Simulation summary

Compound	Space group	System	expt.	Method	Remark	E_form [eV/atom]
Ta2Ti2WRu3	P4/mmm	4 + 4 superlattice	-	PET-MAD-S 1.6 (machine-learned potential)	-	-0.5
Nb4FeCu	No. 125	m/n superlattice, m = 1, n = 1	-	PBEsol	-	0.0
ordered Ta0.5Nb0.5S2	No. 160	m/n superlattice, m = 1, n = 1	-	rVV10	-	-1.1
ordered Cr2As0.5P0.5	No. 129	m/n superlattice, m = 2, n = 2	-	LDA	not the ground state	0.2
Ca4LaLuGe2N2	No. 123	m/n superlattice, m = 1, n = 1	-	BLYP	-	-1.0
Sr2CuBi	No. 225	-	-	r2SCAN	-	-0.6
CsScTe2	No. 166	-	-	r2SCAN+D3(BJ)	-	-1.5
Hf2Zr4Pt3Rh3	No. 59	m/n superlattice, m = 2, n = 2	-	PBEsol	-	-1.0
Ca2MgH6	No. 164	-	-	rSCAN	doubtful: it includes the strain energy of another functional's geometry	-0.5
Yb2Eu2Bi2O	I4/mmm	1 + 1 superlattice	-	SevenNet-l3i5 (machine-learned potential)	-	-1.6
In2Au4BiSb	Amm2	1 + 1 superlattice	-	WC	doubtful: it includes the strain energy of another functional's geometry	-0.1
Fe4MnCoPt4Ni2	No. 99	m/n superlattice, m = 2, n = 2	-	MACE-MPA-0 (machine-learned potential)	-	-0.1
Mn2VSi	No. 216	-	-	PBEsol	doubtful	-0.3
MnAg4ZnAl2	P4/mmm	-	-	MS0	doubtful: it includes the strain energy of another functional's geometry	-0.1
NbMoWAl	P4/mmm	1 + 1 superlattice	-	PET-MAD-S 1.6 (machine-learned potential)	-	0.0
Ni4CuAu	P-3m1	2 + 2 superlattice	-	PBEsol	-	0.2
tetragonal TiIr	-	-	-	optB88-vdW	-	-0.9
Cu3Ag3Al2	No. 11	m/n superlattice, m = 2, n = 2	-	HSE06	-	-0.1
CuAl2Ru2	No. 13	m/n superlattice, m = 2, n = 2	-	OFR2	doubtful: it includes the strain energy of another functional's geometry	-0.2
LaCoGe2Si	No. 107	-	-	WC	doubtful: it includes the strain energy of another functional's geometry	-0.7
Ta2Pd	I4/mcm	-	-	PBEsol	-	-0.1
Ti6NbMoCu4	Pmmm	2 + 2 superlattice	-	PET-OMat-S (machine-learned potential)	-	-0.1
ZnGa2S4	No. 111	-	-	HSE06	-	-0.8
TlRbLi2TeSe	P4mm	1 + 1 superlattice	-	r2SCAN	doubtful: it includes the strain energy of another functional's geometry	-1.1
Ni2CuPb	No. 59	-	-	PBEsol	-	0.1
Hf4Co2NiPt	P-1	2 + 2 superlattice	-	r2SCAN	-	-0.6
V2FeRu	No. 51	m/n superlattice, m = 2, n = 2	-	PBEsol	-	-0.2
Ca4AgAuO6	No. 12	m/n superlattice, m = 1, n = 1	-	OFR2	doubtful: it includes the strain energy of another functional's geometry	-2.1
Hf2Zr2C2SeS	No. 156	m/n superlattice, m = 2, n = 2	-	r2SCAN	-	-1.5
NbNi3	No. 194	-	NbNi3 (δ): formation enthalpy = -130 kJ/mol, or -0.33 eV/atom	PBEsol	-	-0.3
Mg2Pt2AlGa	No. 187	m/n superlattice, m = 1, n = 1	-	r2SCAN	-	-0.8
TaNbWAl	No. 99	m/n superlattice, m = 1, n = 1	-	RPA@r2SCAN	-	-0.1